Simulation summary

amorphous InGaZnO4 of low density (5.53 g/cm³), O atom (bonded to 1 Ga and 2 Zn; 2.54 Å from the defect) at an O vacancy holding one H (charge -1; as H on metal; the missing O was bonded to 1 Ga and 2 Zn; nearest metals Zn at 1.8 Å, Zn at 2.5 Å, Ga at 2.7 Å, Zn at 3.4 Å and Ga at 3.8 Å) by r2SCAN meta-GGA (remark: such values missed their lab check; a learned potential made the glass; metals trap two of the electrons, and in HSE06 such forms are almost never as stable as charge +1) -> ¹⁷O NMR quadrupolar coupling parameter C_Q 4.43 MHz, quadrupolar asymmetry 0.06